DFT results

When BeMnS2 (I-42d) is calculated with HSE06, the me* is 0.79 mₑ.
When In3Ga2AlP6 (Pm) (strained +6.75% in shear between [010] and [100]) is calculated with PBEsol (remark: doubtful), the me* is 0.09 mₑ.
We ran r2SCAN on MgScAlHfO6 (R3) (same cell size and shape as MgAlGaHfO6) and found that its me* is 1.87 mₑ.
We ran HSE06 on NaLi2Rh3Se6 (R-3) and found that its me* is 0.31 mₑ.
We ran r2SCAN on ZnSiPAs (Cc) and found that its me* is 0.35 mₑ.
When WInO4 (P-3m1) (-3% biaxial strain parallel to (10-10)) is calculated with PBEsol, the me* is 1.95 mₑ.
We ran PBEsol+D3 on NaCaP (F-43m) and found that its me* is 1.04 mₑ.
When CdPb4S4Se (R3m) is calculated with r2SCAN, the me* is 0.19 mₑ.